Pd4YMg3 [P4/mmm], Lu-on-Y substitution (LuY), 1 in 4 / DFT (PBEsol) / substitution energy -0.15 eV